Simulation summary

With DFT-LDA, we obtain for Cd2ZnS2Se (P3m1) a theoretical min. direct gap of 0.606 eV.
With GW (G0W0 from PBE), we obtain for GaAlAs2 (P3m1) a theoretical min. direct gap of 1.294 eV.
With PBE0@PBE, we obtain for Ge2SbAsTe5 (P3m1) (remark: doubtful: the step to a band edge, which was taken from another method's bands, may not hold here) a theoretical min. direct gap of 0.985 eV.
With optB88-vdW, we obtain for Ba2ZrTiO6 (P4/mmm) (ε_[001] = +1%, uniaxial) a theoretical min. direct gap of 2.293 eV.
Measurements on unstrained LiCl (Fm-3m) find a band gap of 9.5 eV (approximate, exciton absorption not clearly separated, optical absorption). Calculations on rock-salt LiCl (Fm-3m) (+3% biaxial strain in the (111) plane, other dimensions held) with GW (G0W0 from LDA) yield a theoretical min. direct gap of 8.762 eV.
With LAK, we obtain for RbSn2AsBr2 (P-6m2) (remark: doubtful: the gap is so narrow that the bands may be crossed or inverted) a theoretical min. direct gap of 0.061 eV.
Calculations on CdSn5S6 (Cmm2) with HSE yield a theoretical min. direct gap of 0.834 eV.
With HSE06@PBE, we obtain for SnSiO4 (P2) ((100) plane strained biaxially by -1.2%) a theoretical min. direct gap of 3.989 eV.
With HSE, we obtain for HfWO5 (Pmc21) (in the TiWO5 lattice) a theoretical min. direct gap of 2.305 eV.
Measurements on HgI2 (P42/nmc) find a band gap of 2.1 eV (red tetragonal, 300 K). With PBEsol+D3(BJ), we obtain for α-HgI2 (P42/nmc) a theoretical min. direct gap of 0.987 eV.
Calculations on cubic RuO4 (P = 1 GPa) with DFT-LDA yield a theoretical min. direct gap of 2.265 eV.
As measured, CuInS2 (chalcopyrite, I-42d) has a band gap of 1.53 eV. Calculations on CuAu-ordered CuInS2 (P-4m2) with HSE03 yield a theoretical min. direct gap of 0.934 eV.